Calculated properties

MgCp2 adsorbed on Si(100)-(2×1), with one NH2 and one H on each dimer, and every NH2 on the same side of the row, 0.85 intact molecules per nm²
functional: ωB97M-V//r2SCAN+rVV10
remark: not checked against measurements; partly dissociated, with a bond stretched by over 18%
adsorbate binding energy Eb (more negative = stronger binding): -1.01 eV

amorphous In-Ga oxide (In:Ga = 1:1), In atom (bonded to 6 O at 2.03 to 2.41 Å), defect-free, quenched sample 1
functional: r²SCAN
remark: such values missed their lab check, which had only other elements; a learned potential made the glass
quadrupole coupling constant C_Q of ¹¹⁵In: -296 MHz
asymmetry parameter η of the electric field gradient tensor: 0.50

HN(CH3)2 on clean Cu(100), 0.99 intact molecules per nm²
functional: rev-vdW-DF2
remark: the same calculation in r2SCAN+rVV10 missed its lab check
adsorbate binding energy Eb (more negative = stronger binding): -0.96 eV

sandwich of non-crystalline HfO2 between TiN(001) slabs (oxygen content raised by 5.2 atoms per nm²), O atom (bonded to 4 Hf at 2.19 to 2.32 Å; 3.4 Å from the defect's centre; 4.9 Å into the amorphous HfO2 from the electrode's outer plane) at N on O's site (2.1 Å into the amorphous HfO2 from the electrode's outer plane) in a stack
functional: LAK ΔSCF on r2SCAN geometries
remark: atoms' shifts narrowly missed their lab check; one small model of the interface; the stack has a lower, rebuilt form; the oxide's binding energies are probably too high
O 1s XPS peak position in binding energy (EF = 0, calibrated to one measured peak): 530.04 eV

Ru(acac)3/SiH4 thermal ALD process for Ru on Ru(0001), doses: 10 Pa for 2 s then 100 Pa for 10 s, with 5 s purges, acac: acetylacetonate
functional: a mean-field microkinetic model on RPBE//rev-vdW-DF2 (worse than guessing on published processes)
remark: this model missed its lab check; the model has no sink for the precursor's carbon, so any that stays limits growth; no growth of Ru, with solid Ru2Si3 favoured; that may be false, as this functional puts deposition too far uphill
net GPC (Ru, 100 °C): 0.00 atoms/nm²
net GPC (Ru, 200 °C): 0.00 atoms/nm²
net GPC (Ru, 300 °C): 0.00 atoms/nm²
net GPC (Ru, 400 °C): 0.00 atoms/nm²

otherwise H-covered GaN(0001)-2×2 with N adatoms, reaction C2H5* + H* → C2H6(g) (recombinative desorption) at an adatom and the nearest rest atom (N-C2H5 and Ga-H), 1.05 nm² cell
functional: rev-vdW-DF2//r2SCAN+rVV10
remark: not checked against measurements; the reference surface relaxed to a lower form
reaction energy to the separated products: 2.07 eV
energy of reaction to the adsorbed products (desorption not included): 1.72 eV
ΔE_des of the gaseous product: 0.35 eV

perovskite BaTiO3 with 6 Ca for Ba in 8 formula units, one quasi-random cell, stress-free, space group P42mc, pseudocubic axes a ≤ b ≤ c
functional: PBEsol on r2SCAN+rVV10 geometries
remark: this method missed its lab check
optical dielectric constant along the a axis: 6.13
ε∞ along b: 6.13
ε∞ along c: 5.62

TaSn2 (space group Fddd, orthorhombic), r2SCAN-relaxed structure, a < b < c
functional: LAK + Boltzmann transport with a constant mean free path
remark: not checked against measurements
[ρ(B) − ρ(0)]/ρ(0) (orbital, B ⊥ J, mean of three axes, Bλ = 100 T nm): 4.6 %
[ρ(B) − ρ(0)]/ρ(0) (orbital, B ⊥ J, mean of three axes, Bλ = 1000 T nm): 92 %
orbital LMR at B × MFP = 100 T nm (mean of three axes): 2.0 %
orbital LMR at B × MFP = 1000 T nm (mean of three axes): 28 %

N on O's site in amorphous InGaZnO4 of low density (5.24 g/cm³), at an O site originally bonded to Zn at 2.02 Å, Zn at 2.04 Å, In at 2.22 Å, In at 2.23 Å
functional: HISS
remark: a learned potential made the glass; not checked against measurements, and a related check on crystals missed; a single hole may be bound too weakly; one site in one model; includes a lasting rearrangement of the glass
E_CBM - E(+/0): 1.56 eV
E(+/0) - E_VBM: 1.97 eV

bare (001) surface of C54-TiSi2, surface Ti atom (bonded to 8 Si, and to Cl and Ti of the adsorbate; level with the adsorbate-free surface's top heavy atom; one of 2 alike) beside reacted TiCl4 (split into Cl3Ti (on Si and Ti) and Cl (on Ti)), surface concentration Γ = 0.64 nm⁻²
functional: r2SCAN ΔSCF on r2SCAN+rVV10 geometries
remark: its lab check passed, but had no case like this; the thin slab distorts; the surface is metastable, as it has a lower form; its calibration, in a metal, may not carry over; other products may be lower
BE(Ti 2p3/2) relative to the Fermi edge with single-line experimental calibration: 453.99 eV

bare MgO(100), N atom (bonded to 2 C and Si, and to Mg of the surface) of intact adsorbed SiMe3(NMe2), coverage 0.71 per nm²
functional: PBEsol ΔSCF on r2SCAN+rVV10 geometries
remark: not checked against measurements
N 1s binding energy shift vs. N bound to 2 C and Si in gas-phase DMATMS: -0.05 eV

interstitial Cl in amorphous Ga-Zn-O with an Ga/Zn atomic ratio of 1/5, at a site where it rests at charge -1 as a chloride ion, with Cl bonded to Zn at 2.38 Å, Zn at 2.42 Å, Zn at 2.57 Å, Zn at 2.74 Å, Fermi level at the conduction band minimum, against ½Cl2
functional: HSE06
remark: a learned potential made the glass; not checked against measurements; one site in one model; includes a lasting rearrangement of the glass
formation energy in charge state -1: -1.49 eV

clean TiN(100) surface with an adsorbed Au_3 cluster, lowest-energy flat-lying configuration
functional: r2SCAN+rVV10
shortest Au-Au distance in the cluster: 2.63 angstrom
d_min to surface Ti: 2.61 angstrom
Q_Bader of the cluster: -1.12 e
net Hirshfeld spin moment of the cluster: 0.5 μ_B
cluster–support adhesion energy, E_adh (gas-phase cluster fixed in the adsorbed geometry as reference, positive for binding): 5.08 eV

gas-phase dissociation GaMe2(SH)⁺ → GaMe(SH) + CH3⁺
functional: ωB97M-V//ωB97X-D3(BJ)
remark: not checked against measurements
ΔE_diss(0 K): 3.99 eV

the reaction N(CH3)2* + O* → CH3NCH2* + OH* on Mo(110)
functional: RPBE//rev-vdW-DF2
remark: not checked against measurements
ΔE_rxn (species adsorbed separately): 0.43 eV

alpha-cristobalite SiO2(101) with 4.9 surface OCH3 sites/nm², reaction SiMe3(NMe2) → SiMe3* + NMe2* (opening one of the surface's Si-O bonds; SiMe3(NMe2) = (dimethylamino)trimethylsilane), 1.63 nm² surface unit cell
functional: r2SCAN+rVV10
remark: this method missed its lab check on barriers; a lower path may exist
apparent barrier (transition state vs. separated reactants): 2.57 eV